Computed values

| compound | symmetry | theory | density [g/cm³] | energy above competing phases [meV/atom] | cohesive energy [eV/atom] |
|---|---|---|---|---|---|
| AsInSe | Pbam | r²SCAN+rVV10 | 5.51 | 21 | 3.24 |